First-principles data

Within DFT-HSE06, a Ge vacancy with added 3 H near the interface of pseudomorphic Si0.5Ge0.5 on Si(001) (at a depth of 3.5 Å in the Si₀.₅Ge₀.₅ from interface 1) (remark: one site in one model; not checked against measurements) is found to have a binding energy (positive if bound) relative to 3 separate atoms of interstitial H 8.1 Å into the Si0.5Ge0.5 (Fermi level at mid-gap of Si0.5Ge0.5) of 5.85 eV and a binding energy (positive if bound) relative to 3 separate atoms of interstitial H 8.1 Å into the Si0.5Ge0.5 (Fermi level at the CBM of Si0.5Ge0.5) of 4.43 eV.